| Compound | Symmetry | System | Theory | Result | experimental value |
|---|---|---|---|---|---|
| Ti3CO3 | P21/m, monoclinic | (001) face, terminated by TiO2 over Ti2C | DFT-r2SCAN | outward displacement of the outermost O atoms relative to the slab centre 0.00 angstrom; outward displacement of the outermost Ti atoms relative to the slab centre -0.12 angstrom | - |
| columbite-type SnO2 | - | (110) face, terminated by O over Sn, from the bulk band edges | DFT-HSE06 | CBM depth below vacuum 5.69 eV | SnO2 (P42/mnm): electron affinity = 4.9 eV |